Simulation summary

orthorhombic LaPS₄Th₂ in P2₁2₁2₁, No. 19; r²SCAN+rVV10; formation energy -2.24 eV/atom
beta-BrNZr; vdW-DF3-opt2; formation energy -1.80 eV/atom
hexagonal LaAuPb intermetallic in P6₃mc, No. 186, no spin; r2SCAN meta-GGA; formation energy -0.84 eV/atom
orthorhombic cesium iron telluride (CsFe₂Te₃) in Cmcm, No. 63; r²SCAN+rVV10; formation energy -0.52 eV/atom
CaNiRu2B2 in Cmmm; r2SCAN meta-GGA; formation energy -0.37 eV/atom
CsFeP in P4/nmm; r2SCAN meta-GGA; formation energy -0.43 eV/atom
orthorhombic Ca₃H₂Si in Cmcm, No. 63; r²SCAN+rVV10; formation energy -0.60 eV/atom
ScMnGa5 in P4/mmm; r2SCAN meta-GGA; formation energy -0.36 eV/atom
Ti3CO2 in Immm; DFT (PBE); formation energy -1.98 eV/atom
cubic AsBr₆Cs₂Tl in Fm-3m, No. 225; r²SCAN+rVV10; formation energy -1.23 eV/atom
K4PtO4 in C2/m; r2SCAN meta-GGA; formation energy -1.28 eV/atom
Sr2ZnF6 in R-3; r2SCAN meta-GGA; formation energy -3.58 eV/atom
rhombohedral sodium tantalum chloride (NaTaCl₆) in R-3, No. 148; DFT (PBE); formation energy -1.51 eV/atom [observed: NaTaCl6 (phase not stated): formation enthalpy = -1288.6 kJ/mol (single crystal, 298 K)]
monoclinic lithium cobalt oxide (Li₃Co₂O₅) in C2, No. 5; r²SCAN+U; formation energy -1.66 eV/atom
hexagonal zirconium fluoride (ZrF₃) in P6₃/mcm, No. 193; r²SCAN+rVV10; formation energy -3.45 eV/atom [observed: ZrF3 (phase not stated): formation enthalpy = -1441.6 kJ/mol, or -3.7353 eV/atom]
cubic sodium lithium iron fluoride (Na₂LiFeF₆) in Fm-3m, No. 225; HSE06 hybrid DFT; formation energy -2.82 eV/atom
tetragonal F₄IK in I4/mcm, No. 140; DFT (PBE); formation energy -1.95 eV/atom
Ba2La2S5 in C2/m; DFT (PBE); formation energy -2.15 eV/atom
rhombohedral PdBi intermetallic in R3m, No. 160; r2SCAN meta-GGA; formation energy -0.21 eV/atom
ZrCrB4 in Cmmm; DFT (PBE); formation energy -0.72 eV/atom
rhombohedral lithium copper selenide (LiCu₃Se₃) in R-3m, No. 166; r²SCAN+rVV10; formation energy -0.43 eV/atom
RbTaS3 in P63mc; r2SCAN meta-GGA; formation energy -1.31 eV/atom
rhombohedral silver cadmium iodide (Ag₂CdI₄) in R3m, No. 160, no spin; r²SCAN+rVV10; formation energy -0.40 eV/atom
cubic zirconium boride (ZrB₆) in Pm-3m, No. 221; DFT (PBE); formation energy -0.02 eV/atom
RbCoO2 in C2/c; r²SCAN+U; formation energy -1.39 eV/atom
Li2PtO2 in C2/m; r2SCAN meta-GGA; formation energy -1.39 eV/atom
orthorhombic YNi₂Tl intermetallic in Pmma, No. 51; r2SCAN meta-GGA; formation energy -0.33 eV/atom
Na2AgFeCl6 in P21/c; r²SCAN+U+rVV10; formation energy -1.38 eV/atom
tetragonal AlBMgO₄ in I-4, No. 82; r2SCAN meta-GGA; formation energy -2.94 eV/atom
monoclinic cesium barium iodide (Cs₂Ba₃I₈) in C2, No. 5; r²SCAN+rVV10; formation energy -1.96 eV/atom
orthorhombic cesium zinc cobalt fluoride (CsZnCoF₆) in Imma, No. 74; r²SCAN+U; formation energy -2.57 eV/atom
orthorhombic PRbS₃ in C222₁, No. 20; HSEsol; formation energy -0.76 eV/atom